When UCoTlS$_3$ (Cmcm) (T/K = 300) is calculated with r2SCAN meta-GGA, the third- to second-order force ratio F$_3$/F$_2$ in percent at classical thermal displacements is 22, the percentage contribution of four-phonon processes to the scattering of heat-carrying phonons is 26 and the Wigner coherence term as a percentage of total κ$_L$ is 8. We ran r²SCAN+rVV10 on MoTeS (R3m) (T/K = 300) and found that its third- to second-order force ratio F$_3$/F$_2$ in percent at classical thermal displacements is 13, its percentage contribution of four-phonon processes to the scattering of heat-carrying phonons is 3 and its Wigner coherence term as a percentage of total κ$_L$ is 0.00. We ran r²SCAN+rVV10 on Mo2TeSe3 (P3m1) (at 600 K) and found that its third- to second-order force ratio F$_3$/F$_2$ in percent at classical thermal displacements is 18, its percentage contribution of four-phonon processes to the scattering of heat-carrying phonons is 5 and its Wigner coherence term as a percentage of total κ$_L$ is 0.00. When CuZn2F6 (P21/c) (at 300 K) is calculated with r2SCAN meta-GGA, the third- to second-order force ratio F$_3$/F$_2$ in percent at classical thermal displacements is 23, the percentage contribution of four-phonon processes to the scattering of heat-carrying phonons is 10 and the Wigner coherence term as a percentage of total κ$_L$ is 21. We ran r²SCAN+rVV10 on CrPd$_2$O$_6$ (P$\bar{1}$) (T/K = 300) and found that its third- to second-order force ratio F$_3$/F$_2$ in percent at classical thermal displacements is 15, its percentage contribution of four-phonon processes to the scattering of heat-carrying phonons is 9 and its Wigner coherence term as a percentage of total κ$_L$ is 1. When InP (T/K = 300) is calculated with r²SCAN+rVV10, the third- to second-order force ratio F$_3$/F$_2$ in percent at classical thermal displacements is 18, the percentage contribution of four-phonon processes to the scattering of heat-carrying phonons is 33 and the Wigner coherence term as a percentage of total κ$_L$ is 0.00. When BaCaFe4O8 (P-31m) (at 300 K) is calculated with r²SCAN+U, the third- to second-order force ratio F$_3$/F$_2$ in percent at classical thermal displacements is 19, the percentage contribution of four-phonon processes to the scattering of heat-carrying phonons is 16 and the Wigner coherence term as a percentage of total κ$_L$ is 18. We ran r2SCAN meta-GGA on Mg$_2$SeS (P$\bar{4}$m2) (T/K = 300) and found that its third- to second-order force ratio F$_3$/F$_2$ in percent at classical thermal displacements is 21, its percentage contribution of four-phonon processes to the scattering of heat-carrying phonons is 10 and its Wigner coherence term as a percentage of total κ$_L$ is 0.00. When TiYO$_3$F (C2/m) (T/K = 600) is calculated with r2SCAN meta-GGA, the third- to second-order force ratio F$_3$/F$_2$ in percent at classical thermal displacements is 20, the percentage contribution of four-phonon processes to the scattering of heat-carrying phonons is 13 and the Wigner coherence term as a percentage of total κ$_L$ is 29. We ran r2SCAN meta-GGA on Ca$_2$BaO$_3$ (P$\bar{3}$m1) (T/K = 300) and found that its third- to second-order force ratio F$_3$/F$_2$ in percent at classical thermal displacements is 15, its percentage contribution of four-phonon processes to the scattering of heat-carrying phonons is 10 and its Wigner coherence term as a percentage of total κ$_L$ is 7. We ran r²SCAN+rVV10 on Sr$_5$Si$_2$P$_6$ (Pbam) (T/K = 300) and found that its third- to second-order force ratio F$_3$/F$_2$ in percent at classical thermal displacements is 19, its percentage contribution of four-phonon processes to the scattering of heat-carrying phonons is 5 and its Wigner coherence term as a percentage of total κ$_L$ is 5. We ran r²SCAN+U on FeNi$_2$AsO$_6$ (R3) (T/K = 600) and found that its third- to second-order force ratio F$_3$/F$_2$ in percent at classical thermal displacements is 19, its percentage contribution of four-phonon processes to the scattering of heat-carrying phonons is 7 and its Wigner coherence term as a percentage of total κ$_L$ is 8. When HP2-SiS$_2$ (T/K = 300) is calculated with r2SCAN meta-GGA, the third- to second-order force ratio F$_3$/F$_2$ in percent at classical thermal displacements is 14, the percentage contribution of four-phonon processes to the scattering of heat-carrying phonons is 10 and the Wigner coherence term as a percentage of total κ$_L$ is 7. When akimotoite (MgSiO3) (R-3) (at 600 K) is calculated with r2SCAN meta-GGA, the third- to second-order force ratio F$_3$/F$_2$ in percent at classical thermal displacements is 14, the percentage contribution of four-phonon processes to the scattering of heat-carrying phonons is 6 and the Wigner coherence term as a percentage of total κ$_L$ is 8. We ran r²SCAN+rVV10 on CeLa$_3$Rb$_4$Se$_8$ (R$\bar{3}$m) (T/K = 300) and found that its third- to second-order force ratio F$_3$/F$_2$ in percent at classical thermal displacements is 20 and its percentage contribution of four-phonon processes to the scattering of heat-carrying phonons is 10. We ran r²SCAN+rVV10 on HgMgSe$_2$ (Cm) (T/K = 300) and found that its third- to second-order force ratio F$_3$/F$_2$ in percent at classical thermal displacements is 25, its percentage contribution of four-phonon processes to the scattering of heat-carrying phonons is 37 and its Wigner coherence term as a percentage of total κ$_L$ is 15.